Computed values

Zr$_{8}$Ni$_{2}$AlGa in P422 by LDA (remark: doubtful: it includes the strain energy of another functional's geometry) → mixing energy relative to Zr$_{4}$NiAl and Zr$_{4}$NiGa in the P4/mcc structure -2.140 meV atom⁻¹